r²SCAN run on amorphous InGaZnO4, 12 O atoms (those within 4 Å of the defect) at an O vacancy holding one H (charge +1; as H on metal; the missing O was bonded to 1 In and 3 Zn; nearest metals Zn at 1.9 Å, Zn at 2.0 Å, In at 2.0 Å, Zn at 2.8 Å and Zn at 3.3 Å) (remark: not checked against measurements; a learned potential made the glass; includes a lasting rearrangement of the glass; without the cell's charged background, about 0.2 eV higher per unit of positive charge) finished: mean initial-state O 1s binding-energy shift (relative to the same atoms without the defect) = 0.04 eV